| crystal | system | functional | Bader charge of Ti (ground state) [e] | Bader charge of Ti (with the core hole, counting its charge) [e] |
|---|---|---|---|---|
| clean anatase-TiO2(101) slab | surface Ti atom (bonded to 5 O, and to O of the adsorbate; 0.8 Å below the adsorbate-free surface's top heavy atom) beside adsorbed atomic O, adsorbed at a surface density of 0.86 × 10¹⁴ per cm² | r²SCAN on r²SCAN+rVV10 geometries | 2.23 | 2.02 |